CaCd2Ga2N4 (Cm, #8) by r2SCAN => average nearest-neighbor distance at the 4-coordinate Cd site 2.333 Å